Computed values

- aqueous [Fe(C2H3O2)3(H2O)3], octahedral, sextet, ligand bound by 3 carboxyl O; ligand, in any protonation state: acetate: ωB97M-V/SMD//B3LYP-D4 with 12 explicit outer waters total intrinsic atomic orbital charge on the outer waters 0.02 e
- VO(C6H5O7)(H2O)2⁻ (aq), octahedral, doublet, ligand bound by 1 alcohol O and 2 carboxyl O, protonated at carboxyl O; ligand, in any protonation state: citrate: ωB97M-V/SMD//B3LYP-D4 with 12 explicit outer waters total intrinsic atomic orbital charge on the outer waters -0.11 e
- aqueous [MoO(C5H7O2)(OH)2(H2O)] complex, octahedral, doublet, ligand bound by 2 carbonyl O; ligand, in any protonation state: acetylacetonate: ωB97M-V/SMD//B3LYP-D4 with 12 explicit outer waters total intrinsic atomic orbital charge on the outer waters -0.08 e
- aqueous [TiO(C2H4O2)(OH)2]²⁻ ion, square pyramidal, singlet, ligand bound by 2 alcohol O; ligand, in any protonation state: ethylene glycol: ωB97M-V/SMD//B3LYP-D4 with 12 explicit outer waters total intrinsic atomic orbital charge on the outer waters -0.70 e
- aqueous [Mn(C2H8N2)2(H2O)2]²⁺ ion, octahedral, sextet, ligand bound by 4 amine N; ligand, in any protonation state: ethylenediamine: ωB97M-V/SMD//B3LYP-D4 with 12 explicit outer waters total intrinsic atomic orbital charge on the outer waters 0.23 e
- [Fe(C5H7O2)2(H2O)2]⁺ in aqueous solution, octahedral, sextet, ligand bound by 4 carbonyl O; ligand, in any protonation state: acetylacetonate: ωB97M-V/SMD//B3LYP-D4 with 12 explicit outer waters total intrinsic atomic orbital charge on the outer waters 0.15 e